DFT results

Cs1 K2 Rb1 Sb2 Zn1 (space group R3m) was studied in PBEsol, where its elastic constant C13 equals 6.87 GPa, its elastic constant C33 equals 29.37 GPa, its elastic constant C44 equals 1.51 GPa, its Poisson's ratio (Hill average) equals 0.355, its longitudinal speed of sound in a polycrystal equals 2.367 km/s and its transverse speed of sound in a polycrystal equals 1.123 km/s. Cd2SiO4 (space group I-42d) was studied in r²SCAN, where its formation energy equals -2.04 eV per atom. Within HSE06, TiNbNi2Zn2 (space group P-3m1) (+1% uniaxial strain along [1-100]) is found to have a volume of 13.5 Å³ per atom. Au1 Mg3 Zn2 (space group Amm2) was studied in HSE06, where its formation energy equals -0.24 eV per atom.